Calculated properties

We ran r2SCAN on an O atom (bonded to 1 In, 1 Ga and 1 Zn; 3.10 Å from the defect) at interstitial H (charge -1; as H on metal; nearest metals In at 1.8 Å, In at 1.9 Å, Ga at 3.1 Å, Ga at 3.2 Å and Zn at 3.4 Å) in amorphous InGaZnO$_4$ (remark: such values missed their lab check; a learned potential made the glass; usually not the lowest form at this charge; includes a lasting rearrangement of the glass; the sign means little, as η is near 1) and found that its electric quadrupole coupling constant C_Q of the O-17 nucleus is 5.18 MHz and its quadrupole asymmetry parameter η is 0.90.